Simulation summary

Q: What does PBEsol on HSE06 geometries give for the complex formed by substitutional chlorine on the oxygen site and substitutional nitrogen on the oxygen site in monoclinic O2Zr (P21/c, monoclinic) (charge -1, spin 1/2, on the O site with 4 Zr at a mean 2.21 Å and the O site with 3 Zr at a mean 2.09 Å, about C1 symmetry, nucleus: Zr with 7 O at 2.04 to 2.31 Å, 3.27 Å from the atom with the most spin) (remark: not checked against measurements)?
A: The quadrupole interaction constant eQV_zz/h for zirconium-91 is -19.3 MHz.